First-principles data

VMn2Co in #225, (110) surface, slab thickness = 6.0 Å
functional: LDA
remark: doubtful
work function: 4.62 eV

Sn6CGe5 in #1
functional: HSE06
density of states within about 0.4 eV of the Fermi level: 0.120 states/eV per atom